Task: estimate the DFT (r2SCAN) result for Mg replacing B paired with H at an interstitial site in zinc-blende BN (defect charge 0, pseudo-C_3v configuration).
Answer: bond length H-N (at the defect) 0.989 Å, distance H···N (to the nearest acceptor that the defect's H faces) 1.713 Å and net spin moment 0 μB